With HSE06 with spin-orbit coupling where it matters, over all directions, we obtain for yttrium orthoaluminate in #62 a conduction-band effective mass of 1.99 m0.
With r2SCAN+rVV10, we obtain for Sc2Ti2O7 in I-4 a conduction-band effective mass of 4.68 m0.
With r2SCAN, without spin-orbit coupling, over all directions, we obtain for ordered In0.5Ga1.5O3 in #8 a conduction-band effective mass of 0.26 m0.
With r2SCAN+rVV10, without spin-orbit coupling, over all directions, we obtain for ordered Cd0.8Zn0.2Te in #82 a conduction-band effective mass of 0.10 m0.
With r2SCAN+rVV10, we obtain for Sr2AlSbO6 in Fm-3m a conduction-band effective mass of 0.34 m0.
Calculations on In2TeS4 in #87 with r2SCAN+rVV10, without spin-orbit coupling, over all directions yield a conduction-band effective mass of 0.33 m0.
With r2SCAN, without spin-orbit coupling, over all directions, we obtain for ordered Mg0.8Zn0.2O in #12 a conduction-band effective mass of 0.36 m0.
Calculations on barium zincate in #152 with r2SCAN, without spin-orbit coupling, over all directions yield a conduction-band effective mass of 0.40 m0.
With HSE06 with spin-orbit coupling where it matters, over all directions, we obtain for Ba3In2O5F2 in #139 a conduction-band effective mass of 0.36 m0.
With HSE06 with spin-orbit coupling where it matters, over all directions, we obtain for BaTe2O6 in #63 a conduction-band effective mass of 1.07 m0.
Calculations on cubic PbTiO3 in Pm-3m with HSE06 with spin-orbit coupling where it matters, over all directions yield a conduction-band effective mass of 0.73 m0.
Calculations on SrBe3O4 in #190 with r2SCAN+rVV10 yield a conduction-band effective mass of 0.51 m0.
Calculations on ferroelectric strontium bismuth tantalate with HSE06 with spin-orbit coupling where it matters, over all directions yield a conduction-band effective mass of 0.56 m0.
Calculations on YBi15O24 in #6 with HSE06 with spin-orbit coupling where it matters, over all directions yield a conduction-band effective mass of 0.38 m0.
Calculations on BaHfN2 in #129 with r2SCAN, without spin-orbit coupling, over all directions yield a conduction-band effective mass of 0.33 m0.
With r²SCAN, we obtain for Mg2HgS3 in Fdd2 a conduction-band effective mass of 0.28 m0.
Calculations on LuInO3 in #185 with HSE06 with spin-orbit coupling where it matters, over all directions yield a conduction-band effective mass of 0.37 m0.
With HSE06 with spin-orbit coupling where it matters, over all directions, we obtain for PbGaO(BO3) in #62 a conduction-band effective mass of 1.04 m0.
Calculations on aluminum antimonate in #65 with HSE06 with spin-orbit coupling where it matters, over all directions yield a conduction-band effective mass of 0.32 m0.
Calculations on Ba4Nb2WO12 in #160 with HSE06 with spin-orbit coupling where it matters, over all directions yield a conduction-band effective mass of 1.30 m0.
Calculations on scandium pyrogermanate in #227 with HSE06 with spin-orbit coupling where it matters, over all directions yield a conduction-band effective mass of 1.97 m0.
With HSE06 with spin-orbit coupling where it matters, over all directions, we obtain for PrBi7Zr6O24 in #1 (remark: without spin-orbit coupling) a conduction-band effective mass of 0.67 m0.
Calculations on ordered KMg0.5Zn0.5F3 in #123 with r2SCAN+rVV10 yield a conduction-band effective mass of 0.55 m0.
With r2SCAN+U+rVV10, without spin-orbit coupling, over all directions, we obtain for Ba16HgMn7I48 in #2 (remark: or more) a conduction-band effective mass of 50.00 m0.